First-principles data

According to rev-vdW-DF2, atomic Cl adsorbed on Si-terminated C54-TiSi2(111) precovered with 13.2 Si per nm² (1.36 nm² cell) (remark: this method missed its lab check on clean surfaces; the surface itself rearranges; an adsorbed state may be short-lived; the search may have missed a lower arrangement of the layer) has a binding energy to the surface (negative if bound) of -3.38 eV and a change in adsorption energy relative to the clean surface (positive = weaker binding) of -0.09 eV.

According to HSE06-D3//r2SCAN+rVV10, SiH4 adsorbed on fluorinated hexagonal La2O3(0001), with 15.0 F per nm² (coverage 0.83 per nm², intact) (remark: not checked against measurements; one of several forms of this termination; the surface is metastable, as it has a lower form) has a ΔE_ads (negative means binding) of -0.39 eV.

At the RPA@PBEsol//r2SCAN+rVV10 level, CF2 adsorbed on bare monoclinic ZrO2(-111) (coverage 0.75 per nm², intact) (remark: not checked against measurements; partly dissociated, with a bond stretched by over 18%; at best metastable, as a reacted form is lower in r2SCAN+rVV10; a bond of the surface opens) shows a ΔE_ads (negative means binding) of -1.73 eV.

According to rev-vdW-DF2, CH3C(CH3)O(ads) on W(110) (remark: this method missed its lab check) has a binding energy to the surface (negative if bound) of -1.96 eV and an E_f [CH4(g)/H2O(g)/H2(g) reference] of 0.91 eV.

According to rev-vdW-DF2, C2H6 adsorbed on Al-terminated γ-TiAl(110) (remark: this method missed its lab check) has a binding energy to the surface (negative if bound) of -0.19 eV and an E_f (vs. CH4(g), H2(g)) of 0.52 eV.

According to ωB97M-V//r2SCAN+rVV10, HF adsorbed on the clean GaP(110) surface (coverage 0.80 per nm², intact) (remark: the same calculation in r2SCAN+rVV10 missed its lab check) has a ΔE_ads (negative means binding) of -0.59 eV.

According to vdW-DF2, PhSH adsorbed on TiN(111), with a full layer of NH in the places of the next N (coverage 1.08 per nm², intact) (remark: not checked against measurements; an idealized termination) has a ΔE_ads (negative means binding) of -0.53 eV.

At the RPBE-D3//r2SCAN+rVV10 level, AlCl3 adsorbed on β-Si3N4(0001) with 6.0 Si-H and 6.0 NH per nm² (coverage 0.67 per nm², intact) (remark: not checked against measurements; counts from the monomer, though the vapour can be largely dimers) shows a ΔE_ads (negative means binding) of -1.51 eV.

At the rev-vdW-DF2 level, MoO2I(ads) on Mo(321) (remark: this method missed its lab check; some starts fell apart, so it may be short-lived) shows a binding energy to the surface (negative if bound) of -6.91 eV and a formation energy taking Mo(s), HI(g), H2O(g) and H2(g) as the reference states of -5.15 eV.

According to vdW-DF2, HNEt2 adsorbed on bare Rh(111) (coverage 1.01 per nm², intact) (remark: the same calculation in r2SCAN+rVV10 missed its lab check) has a ΔE_ads (negative means binding) of -1.06 eV.

At the optB88-vdW//rev-vdW-DF2 level, adsorbed Al(CH3)2Cl on the aluminum-terminated (001) surface of θ-phase CuAl2 precovered by 21.9 copper atoms per square nanometer (1.46 nm² cell) (remark: the same calculation in rev-vdW-DF2 missed its lab check on clean surfaces; the surface itself rearranges; the layer rearranges into a lower form than its reference; an adsorbed state may be short-lived; it may split as it lands; the layer has a lower arrangement that the search missed; the layer is metastable) shows a binding energy to the surface (negative if bound) of -1.65 eV and a change in adsorption energy relative to the clean surface (positive = weaker binding) of -0.26 eV.

At the HSE06-D3//r2SCAN+rVV10 level, Zr(NEtMe)4 adsorbed on α-cristobalite SiO2(101) with 4.9 Si-CH3 per nm² (coverage 0.61 per nm², intact) (remark: not checked against measurements) shows a ΔE_ads (negative means binding) of -0.73 eV.

At the RPA@PBEsol//r2SCAN+rVV10 level, HfCl4 adsorbed on fluorinated wurtzite ZnO(10-10), with 11.9 F per nm² (coverage 0.75 per nm², intact) (remark: not checked against measurements; the surface is metastable, as it has a lower form; at best metastable, as a reacted form is lower in r2SCAN+rVV10; a bond of the surface opens) shows a ΔE_ads (negative means binding) of -1.80 eV.

According to RPBE, atomic N adsorbed on Ir(111), with a quarter layer of O in fcc hollows (2×2) (coverage 0.98 per nm²) (remark: not checked against measurements) has a ΔE_ads (negative means binding) of -4.52 eV and an energy of adsorption from half an isolated N2 molecule of 0.54 eV.

According to rev-vdW-DF2, Br* on Si-terminated tetragonal MoSi2(112) (remark: this method missed its lab check) has a binding energy to the surface (negative if bound) of -3.25 eV and an E_f (vs. HBr(g), H2(g)) of -1.56 eV.

At the vdW-DF2 level, acetylacetone (enol) adsorbed on Ru(0001), with a full layer of H in fcc hollows (coverage 0.99 per nm², intact) (remark: not checked against measurements) shows a ΔE_ads (negative means binding) of -0.53 eV.